Simulation summary

With r2SCAN+rVV10, we obtain for the reaction Cl* + H* → HCl(g) (recombinative desorption) at facing atoms of two dimer rows (Ge-Cl and Sn-H) on otherwise clean Ge(001)-(2×1) surface (surface cell area 2.56 nm²) a TS distance between the Cl and H atoms that become bonded of 1.58 Å, a TS bond length of the Sn–H bond that is cleaved of 2.06 Å, a TS bond length of the Ge–Cl bond that is cleaved of 2.54 Å and a minimum possible magnitude of the imaginary frequency at the saddle point of 619 cm⁻¹.